crystal, symmetry, functional, result
AgPd₃Sr₂, P6₃/mmc, r2SCAN meta-GGA, magnitude of CQ(Pd) 174 MHz; maximum palladium nuclear quadrupole resonance (NQR) frequency 51.8 MHz; electric field gradient Vzz at Ag -13.1 ×10²¹ V/m²; quadrupole asymmetry parameter for silver 0.00
Ga₂VNb₃C₂, P3m1, r2SCAN meta-GGA, elastic stiffness constant C11 315 GPa; elastic stiffness constant C12 87.7 GPa; elastic stiffness constant C13 135 GPa; elastic stiffness constant C33 290 GPa; elastic stiffness constant C44 139 GPa; elastic stiffness constant C14 5.2 GPa